Calculations on Mo2AsP [#26] with GGA-PBE yield a bulk modulus of 180 GPa.
Calculations on CsLiAu2S2 [C2/m] with PET-OMat-S (machine-learned potential) yield a bulk modulus of 10 GPa.